Calculated properties

r²SCAN+rVV10 predicts that C₇H₆BNO₂ (#14) has a theoretical Eg^dir of 3.86 eV.

r²SCAN+rVV10 gives Ag₂BeSnSe₄ (#82) a ⟨q_Bader⟩(Ag) of 0.33 e, a ⟨q_Bader⟩(Be) of 1.63 e, a ⟨q_Bader⟩(Sn) of 1.28 e and a ⟨q_Bader⟩(Se) of -0.89 e.

r²SCAN predicts that La₂ScPd₃Sn₄ (#115) has an optical absorption per unit volume of a small spherical particle in water between 400 and 700 nm of 19 μm²/μm³ and an optical absorption per unit volume of a small spherical particle in water between 700 and 1350 nm of 6.4 μm²/μm³.

r²SCAN+rVV10 predicts that Rb2AgYbCl6 (Fm-3m) has an E_above_hull of 0.0 meV atom⁻¹, a crystal binding energy relative to isolated atoms of 3.57 eV atom⁻¹, a crystallographic density Dx of 3.86 g cm⁻³ and a spin-orbit-corrected formation energy per atom of -2.080 eV atom⁻¹.

r²SCAN gives Y3BiRu4O14 (R-3m) an electron effective mass m* of 2.30 mₑ.

r²SCAN+rVV10 gives Cs₂Ca₂BiSb (#99) a mh (∥ ab) of 3.2 mₑ and a hole eff. mass (c direction) of 5.3 mₑ.

r²SCAN+rVV10 predicts that La₆SiBi₂Te₃ (#12) has a first-neighbor distance r(La–Si) of 3.05 Å, a first-neighbor distance r(La–Bi) of 3.24 Å and a first-neighbor distance r(La–Te) of 3.24 Å.

r²SCAN+U gives CsVOF₃ (#55) a mean local plus induced spin moment per V atom of 1 Bohr magnetons.

r²SCAN gives Ba₃Lu₂Zn₅O₁₁ (#216) a bulk modulus B0 of 109 GPa.

r²SCAN predicts that Sc₂Ga₂Al₃ (#12) has an average volume per atom of 17.8 Å^3/atom.

r²SCAN gives TaMnSi (#62) a Ta 5d projected DOS at the Fermi level (states/eV per Ta atom) of 0.29, a Mn 3d projected DOS at the Fermi level (states/eV per Mn atom) of 0.36 and a Si 3p projected DOS at the Fermi level (states/eV per Si atom) of 0.048.

r²SCAN predicts that BaSr₂ZrO₅ (#71) has a B/G ratio of 2.05, a longitudinal speed of sound of 5.79 km/s, a S-wave velocity VS of 3.15 km/s, a Debye-averaged speed of sound of 3.51 km/s, a θ_Debye of 410 K and a minimal lattice thermal conductivity (k_min) of 1.0 W/mK.

r²SCAN+rVV10 shifted to the HSE06 gap predicts that C₁₂H₁₆Cl₂CuN₄O₂ (#2) has an index of refraction at 17° to the a-axis for a wavelength of 589 nm of 1.61, a refractive index at 589 nm in a direction 33° from the b axis of 1.81 and a refractive index at 589 nm at 34° to the c axis of 1.87.

r²SCAN+U+rVV10 predicts that FeGa₂Cl₆ (#15) has a first-neighbor distance r(Ga–Cl) of 2.16 Å and a first-neighbor distance r(Fe–Cl) of 2.34 Å.

r²SCAN predicts that Mg₂PdZn₅ (#139) has an intraband plasma frequency of 7.69 eV, a vF,rms of 10.9 ×10⁵ m/s, a ρ0λ product of 9.61 ×10⁻¹⁶ Ω m², a minimum plasma energy ħω_p of 7.24 eV, a largest principal value of ωp of 7.90 eV and a ρ × λ (best axis) of 9.21 ×10⁻¹⁶ Ω m².

r²SCAN+rVV10 shifted to the HSE06 gap gives Cs2LaCeSe4 (P-3m1) a direct absorption onset at α = 1 μm⁻¹ of 4.78 eV, a theoretical absorption edge offset above Eg of 1.81 eV, a direct absorption onset at α = 10 μm⁻¹ of 4.87 eV, a direct contribution to the absorption coefficient at 589 nm of 0.00 per μm and an ideal PCE at 0.5 μm absorber thickness (direct transitions only) of 1.9 %.

r²SCAN gives Au2TiAl (P4/mmm) a N(EF) with SOC of 0.47 per eV per atom.

r²SCAN+rVV10 gives AgTeSe3 (C2/m) an ε2 at 3 eV excluding the intraband (Drude) term of 22 and an ε2 at 5 eV excluding the intraband (Drude) term of 3.9.

r²SCAN gives Y₄RuRh (#15) an intraband plasma frequency of 2.07 eV, a vF,rms of 2.72 ×10⁵ m/s, a ρ0λ product of 34.1 ×10⁻¹⁶ Ω m², a minimum plasma energy ħω_p of 1.54 eV, a largest principal value of ωp of 2.38 eV and a ρ × λ (best axis) of 25.9 ×10⁻¹⁶ Ω m².

r²SCAN predicts that VZn (P4/mmm) has an E_form of -0.14 eV atom⁻¹.

HSE gives GaGe₄V₂₀S₄₀ (#82) a theoretical E_gap of 0.87 eV.

r²SCAN predicts that Y6GaSn2 (P-62m) has an intraband plasma frequency of 2.03 eV, a vF,rms of 3.25 ×10⁵ m/s, a ρ0λ product of 41.0 ×10⁻¹⁶ Ω m², a minimum plasma energy ħω_p of 1.42 eV, a largest principal value of ωp of 2.89 eV and a ρ × λ (best axis) of 20.4 ×10⁻¹⁶ Ω m².

r²SCAN predicts that Sr₂InSi (#38) has a stiffness matrix element C44 of 23.7 GPa, a stiffness matrix element C55 of 27.7 GPa and a stiffness matrix element C66 of 35.9 GPa.

r²SCAN predicts that LaMg₉Ni₃ (#12) has a spectral width of the hyperbolic regime of 0.00 eV and an average interband dielectric loss factor ε″ over the 800–2500 nm band of 46.